Calculated properties

r²SCAN+rVV10 gives the point defect As_Sb in Sc4SbS3 (P63/mmc) (1 in 6) (remark: doubtful: it includes the strain energy of another functional's geometry) a substitution energy of -0.91 eV. r²SCAN+rVV10 predicts that the point defect Cl_Te in Cu2AlTeSe2 (Cm) (1 in 6) has a density of states within about 0.4 eV of the Fermi level of 0.486 states/eV per atom.